Computed values

formula & symmetry & functional & lattice constant a [Å] & lattice constant c [Å] \\
\hline
WMoSe2Te2 & P-6m2 & rev-vdW-DF2 & 3.418 & 13.54 \\